Simulation summary

- Na2WCl6 (space group P21/c): r2SCAN+U+rVV10 shifted to the HSE06 gap computed onset–gap separation (E$_{onset}$ − E$_{gap}$) 0.28 eV, absorption threshold for vertical transitions at α = 10 μm⁻¹ 2.86 eV, direct-transition absorption coefficient α(589 nm) 0.00 per μm, ideal solar cell efficiency for a 0.5 μm thick absorber with direct absorption only 10.7 %